Crystal; Space group; Case; Method; Remark; Result
K₂LiAlP₂; Ibam; holes; r2SCAN with spin–orbit coupling; -; "Seebeck coefficient at 900 K (doping 1e+18 per cm³) 729 μV/K; Seebeck coefficient at 900 K (doping 1e+19 per cm³) 531 μV/K; Seebeck coefficient at 900 K (doping 1e+20 per cm³) 334 μV/K; Seebeck coefficient at 900 K (doping 1e+21 per cm³) 149 μV/K"
HgCd₂S₃; Cc; -; HSE06 with spin–orbit coupling; -; undoped Seebeck coefficient (900 K) -530 μV/K
SnS₂; Fd3̄m; -; r2SCAN meta-GGA; -; mean longitudinal polar phonon 33 meV
MgMo2O7; P21/c; holes; HSE06 with spin–orbit coupling; The holes are so heavy that they may hop rather than move in bands, which the calculation assumes; "Seebeck coefficient at 300 K (doping 1e+18 per cm³) 776 μV/K; Seebeck coefficient at 300 K (doping 1e+19 per cm³) 577 μV/K; Seebeck coefficient at 300 K (doping 1e+20 per cm³) 379 μV/K; Seebeck coefficient at 300 K (doping 1e+21 per cm³) 177 μV/K"